Cs₂Ca₂P₆O₁₈·2H₂O in No. 14 by DFT (r2SCAN) -> magnitude of C_Q(Ca) 2.10 MHz, highest nuclear quadrupole resonance frequency of calcium 0.437 MHz
HfWZn₄ in No. 216 by DFT (r2SCAN) -> ε_1 at 633 nm 7.7, imaginary relative permittivity (2nk) at 633 nm 18
LaFeO₄ in No. 141 by r2SCAN+U -> magnetisation μ_0M 0.39 T
La₂CoIrN in No. 123 by DFT (r2SCAN) -> ρ × λ (worst axis) 46.3 ×10⁻¹⁶ Ω m²